Calculated properties

| Compound | Symmetry | System | Theory | Remark | Result |
|---|---|---|---|---|---|
| tetragonal thallium indium telluride | No. 140 | n-type conduction | r²SCAN + spin-orbit coupling | The undoped crystal's own electrons and holes change the coefficient by 10 μV/K or more up to 10¹⁹ per cm³ at 900 K, and the second set's often at heavier doping and lower temperature too. Those values hang on the gap, and on giving electrons and holes the same relaxation time. r2SCAN usually makes a gap too narrow. HSE06 gives these bands a gap of 0.84 eV | peak relaxation-time-normalized power factor at 300 K with S at least 100 μV K⁻¹ in absolute value 11 ×10¹⁰ W/(m K² s) |
| PbFCl-type CaHCl | P4/nmm | electrons | r²SCAN + spin-orbit coupling | - | maximum power factor divided by relaxation time at 300 K 3.6 ×10¹⁰ W/(m K² s); maximum power factor divided by relaxation time at 600 K 10 ×10¹⁰ W/(m K² s); maximum power factor divided by relaxation time at 900 K 18 ×10¹⁰ W/(m K² s) |
| RhSbP | No. 14 | mobile holes (h⁺) | r²SCAN + spin-orbit coupling | The undoped crystal's own electrons and holes change the coefficient by 10 μV/K or more up to 10¹⁸ per cm³ at 600 K and up to 10¹⁹ at 900 K, and the second set's often at heavier doping and lower temperature too. Those values hang on the gap, and on giving electrons and holes the same relaxation time. r2SCAN usually makes a gap too narrow. HSE06 gives these bands a gap of 0.71 eV | maximum power factor divided by relaxation time at 300 K 19 ×10¹⁰ W/(m K² s); maximum power factor divided by relaxation time at 600 K 52 ×10¹⁰ W/(m K² s); maximum power factor divided by relaxation time at 900 K 82 ×10¹⁰ W/(m K² s) |
| Ba4B2ON4 | No. 64 | mobile holes (h⁺) | r²SCAN + spin-orbit coupling | - | maximum power factor divided by relaxation time at 300 K 14 ×10¹⁰ W/(m K² s); maximum power factor divided by relaxation time at 600 K 22 ×10¹⁰ W/(m K² s); maximum power factor divided by relaxation time at 900 K 25 ×10¹⁰ W/(m K² s) |